Computed values

Within RPBE//rev-vdW-DF2, the reaction MoHCp2* → MoH(Cp)* + (Cp)* on Mo(111) (remark: the barrier may be too low, as DFT didn't follow the whole path; the barrier may be far too high, as the path may not begin at the reactant's lowest pose) is found to have an activation barrier from the adsorbed reactant of 0.99 eV.
Within optB88-vdW//rev-vdW-DF2, the surface dissociation step C₂H₂(ad) → 2 CH(ad) on tungsten(110) (remark: the same calculation in rev-vdW-DF2 missed its lab check) is found to have an activation barrier from the adsorbed reactant of 1.08 eV and an energy of the transition state relative to the gas-phase reactant of -3.24 eV.
Within rev-vdW-DF2, CCCHCHCHCO* dissociation to CCHCHCHCC* + O* at the (111) surface of copper (remark: this method missed its lab check) is found to have an activation barrier from the adsorbed reactant of 1.17 eV.
the CH₂NC* → CH₂* + CN* step on ruthenium/silicon-terminated CsCl-type RuSi(110) was studied in optB88-vdW//rev-vdW-DF2 (remark: the same calculation in rev-vdW-DF2 missed its lab check), where its activation barrier from the adsorbed reactant equals 0.86 eV.
Al(Me-amd)(CH₃)₂* → Al(Me-amd)(CH₃)* + CH₃* on the Al/Co-terminated CoAl(110) surface (Me-amd: N,N'-dimethylacetamidinate) was studied in rev-vdW-DF2 (remark: this method missed its lab check; a bond is so stretched that an adsorbate may be little more than its pieces), where its activation barrier from the adsorbed reactant equals 0.31 eV.
Within r2SCAN+rVV10//rev-vdW-DF2, the decomposition of adsorbed Mo(NH)Br to adsorbed MoBr and NH over the Mo/N-terminated (001) surface of β-Mo₂N (remark: the same calculation in rev-vdW-DF2 missed its lab check; the surface itself rearranges; a much lower path may exist) is found to have an activation barrier from the adsorbed reactant of 1.30 eV.
Within r2SCAN+rVV10//rev-vdW-DF2, the reaction Hdmap* → dmap* + H* on Ni/Si-terminated NiSi(111) (Hdmap: 1-dimethylamino-2-propanol, dmap: 1-dimethylamino-2-propoxide) (remark: the same calculation in rev-vdW-DF2 missed its lab check) is found to have an activation barrier from the adsorbed reactant of 0.38 eV and an energy of the transition state relative to the gas-phase reactant of -1.15 eV.
Within r2SCAN+rVV10//rev-vdW-DF2, the reaction cyclo[CH2CH2CH2CH2CH2]* → cyclo[CH2CH2CH2CH2CH]* + H* on Si-terminated IrSi(011) (axes b < a < c) (remark: the same calculation in rev-vdW-DF2 missed its lab check) is found to have an activation barrier from the adsorbed reactant of 0.82 eV and an energy of the transition state relative to the gas-phase reactant of 0.25 eV.
the cleavage of adsorbed TiF₂ into adsorbed TiF and one F adatom on the Si-terminated (021) face of TiSi₂ in the C49 structure (lattice constants ordered a < c < b) was studied in RPBE//rev-vdW-DF2 (remark: the surface itself rearranges), where its activation barrier from the adsorbed reactant equals 0.39 eV.
the dissociation of MoOBr₄* into MoBr₄* and O* on Si-terminated hexagonal MoSi₂(101̄1) was studied in r2SCAN+rVV10//rev-vdW-DF2 (remark: the same calculation in rev-vdW-DF2 missed its lab check; the surface itself rearranges; only an estimate, as no saddle converged; further bonds break past the saddle), where its activation barrier from the adsorbed reactant equals 0.58 eV.
the reaction SiClI* → SiCl* + I* on Si-terminated Mo3Si(110) was studied in rev-vdW-DF2 (remark: this method missed its lab check), where its activation barrier from the adsorbed reactant equals 0.15 eV.
the reaction SiF2I* → SiFI* + F* on Ni-terminated δ-Ni2Si(100) (axes b < a < c) was studied in r2SCAN+rVV10//rev-vdW-DF2 (remark: the same calculation in rev-vdW-DF2 missed its lab check; a bond is so stretched that an adsorbate may be little more than its pieces), where its activation barrier from the adsorbed reactant equals 1.38 eV.
Within RPBE//rev-vdW-DF2, decomposition of adsorbed CHCCHC to adsorbed CCHC and adsorbed CH on the Ir(111) surface (remark: a much lower path may exist) is found to have an activation barrier from the adsorbed reactant of 1.27 eV.
cleavage of hydrogen from surface-bound CHOH, with HCO and H both staying adsorbed, on Al₃Ta(110) terminated by aluminum was studied in RPBE//rev-vdW-DF2, where its activation barrier from the adsorbed reactant equals 0.82 eV.
cleavage of hydrogen from surface-bound TiHBr₃, with TiBr₃ and H both staying adsorbed, on Al₃Ti(110) terminated by aluminum was studied in rev-vdW-DF2 (remark: this method missed its lab check), where its activation barrier from the adsorbed reactant equals 0.73 eV.
CH₃NC(CH₃)NCH₂* dissociation to CH₃NC(CH₃)NCH* + H* at the (111) surface of rhodium was studied in RPBE//rev-vdW-DF2, where its activation barrier from the adsorbed reactant equals 0.69 eV and its energy of the transition state relative to the gas-phase reactant equals -0.68 eV.
Within RPBE//rev-vdW-DF2, the reaction Ti(NH)F2* → Ti(NH)F* + F* on N/Ti-terminated TiN(100) is found to have an activation barrier from the adsorbed reactant of 1.66 eV.
CH₂C(CH₂)CH₂O* dissociation to CH₂C(CH)CH₂O* + H* at the (101̄5) surface of ruthenium was studied in r2SCAN+rVV10//rev-vdW-DF2 (remark: the same calculation in rev-vdW-DF2 missed its lab check), where its activation barrier from the adsorbed reactant equals 0.63 eV.
the TaN(101̄1) surface reaction Ta(NH₂)F₄* → Ta(NH)F₄* + H* (ε phase, N-terminated slab) was studied in rev-vdW-DF2 (remark: this method missed its lab check), where its activation barrier from the adsorbed reactant equals 1.31 eV.
Within RPBE//rev-vdW-DF2, the dissociation of adsorbed Al(CH₃CH(CH₂)CH₃)(CH₂CHCH₂) into adsorbed Al(CH₂CHCH₂) and adsorbed CH₃CH(CH₂)CH₃ on Al/Rh-terminated RhAl(110) is found to have an activation barrier from the adsorbed reactant of 0.95 eV.
the reaction CCC* → C2* + C* on Co/Si-terminated CoSi(100) was studied in optB88-vdW//rev-vdW-DF2 (remark: the same calculation in rev-vdW-DF2 missed its lab check), where its activation barrier from the adsorbed reactant equals 1.28 eV.
Within optB88-vdW//rev-vdW-DF2, H atom transfer from adsorbed CH₃CHCH to the Si-terminated (112) surface of tetragonal WSi₂, leaving CH₂CHCH* (remark: the same calculation in rev-vdW-DF2 missed its lab check) is found to have an activation barrier from the adsorbed reactant of 0.75 eV.
the surface reaction AlH(CH₃)Br_ads → Al(CH₃)Br_ads + H_ads on Al₃Sc(111), Al/Sc termination was studied in optB88-vdW//rev-vdW-DF2 (remark: the same calculation in rev-vdW-DF2 missed its lab check), where its activation barrier from the adsorbed reactant equals 0.02 eV and its energy of the transition state relative to the gas-phase reactant equals -1.76 eV.
Within r2SCAN+rVV10//rev-vdW-DF2, the reaction Al(C2H5)2(Cp)* → Al(C2H5)(Cp)* + C2H5* on Al-terminated RuAl(100) (remark: the same calculation in rev-vdW-DF2 missed its lab check) is found to have an activation barrier from the adsorbed reactant of 0.84 eV and an energy of the transition state relative to the gas-phase reactant of -0.93 eV.